DFT results

At the r2SCAN level, O_i in amorphous InGaZnO₄ with a low mass density of 5.24 g/cm³ (charge -2, as an oxide ion, with O bonded to Ga at 1.82 Å, Ga at 1.97 Å, In at 2.19 Å) (remark: a learned potential made the glass) shows a maximum harmonic wavenumber ν̃_max of the defect atoms, host held fixed of 687 cm^-1 and a QTAIM charge of that O atom of -1.31 e.